With r2SCAN meta-GGA, we obtain for MgSn₂ (Fddd) a theoretical band gap of 0.00 eV.